Computed values

formula; symmetry; lab value; functional; remark; result
monoclinic LuSc2Co3C6; C2; -; r2SCAN; -; "crystal density 6.628 g cm⁻³; average nearest-neighbour interatomic distance 1.781 Å; a-axis lattice constant 7.984 Å; unit-cell edge length b 5.837 Å; unit cell dimension c 5.531 Å; lattice angle β of the conventional cell 93.09 °"
triclinic Hf2S4Br3Cl; P1; -; HSE06+D3; -; "crystal density 4.860 g cm⁻³; average nearest-neighbour interatomic distance 2.388 Å; a-axis lattice constant 6.613 Å; unit-cell edge length b 6.768 Å; unit cell dimension c 7.284 Å; mean Br–neighbor distance (2 nearest neighbors) 2.729 Å"
orthorhombic AlGaP2; Pmn2_1; -; r2SCAN; -; "crystal density 3.231 g cm⁻³; average nearest-neighbour interatomic distance 2.363 Å; a-axis lattice constant 3.853 Å; unit-cell edge length b 6.671 Å; unit cell dimension c 6.344 Å; mean Ga-site bond distance (CN = 4) 2.366 Å"
Si; Cmmm; Si (cubic, Fd-3m): density = 2.33 g/cm³ (298 K); PBEsol; -; "crystal density 3.159 g cm⁻³; average nearest-neighbour interatomic distance 2.465 Å; a-axis lattice constant 2.644 Å; unit-cell edge length b 4.530 Å; unit cell dimension c 2.465 Å; average distance from the Si site to its first coordination shell 2.666 Å"
orthorhombic In3SbTe2; Immm; -; r2SCAN; -; "crystal density 6.798 g cm⁻³; average nearest-neighbour interatomic distance 3.047 Å; a-axis lattice constant 4.376 Å; unit-cell edge length b 6.144 Å; unit cell dimension c 13.11 Å; mean In-site bond distance (CN = 6) 3.087 Å"
Na2ScInI6; R3; -; r2SCAN; -; "crystal density 4.055 g cm⁻³; average nearest-neighbour interatomic distance 3.010 Å; a-axis lattice constant 7.921 Å; unit cell dimension c 21.87 Å; average distance from the I site to its first coordination shell 3.124 Å"
rhombohedral Ti2FeZn3; R-3m; -; PBEsol; doubtful; "crystal density 6.956 g cm⁻³; average nearest-neighbour interatomic distance 2.576 Å; a-axis lattice constant 4.868 Å; unit cell dimension c 12.13 Å; mean Ti-site bond distance (CN = 16) 2.903 Å"
trigonal TaNb2N3; P31m; -; r2SCAN; -; "crystal density 8.652 g cm⁻³; average nearest-neighbour interatomic distance 1.975 Å; a-axis lattice constant 5.483 Å; unit cell dimension c 6.026 Å; mean Nb-site bond distance (CN = 4) 2.084 Å"